Simulation summary

cubic InPdPtSc (F-43m), biaxially strained by -3.6% in the (111) plane by DFT (PBEsol) => cell volume per atom 16 Å³ per atom
rhombohedral Ag3Au2 (R-3m) by HSE12s => cell volume per atom 18 Å³ per atom
K2PbSe2O8 (R-3m) by DFT (r2SCAN) => cell volume per atom 15 Å³ per atom
rhombohedral PbPdF6 (R-3), biaxially strained by -2% in the (0001) plane by DFT (PBEsol) (remark: doubtful: two programs disagree under PBEsol) => cell volume per atom 16 Å³ per atom